Calculated properties

formula	space group	system	functional	result
MgPd$_4$Sn$_2$	No. 166	(0001) slab, film thickness 7.2 Å	DFT-r2SCAN	work function 4.29 eV
Be$_2$Zn$_3$Se$_5$	No. 160	(11$\bar{2}$0) slab, film thickness 7.7 Å	sX-LDA	electron affinity 3.49 eV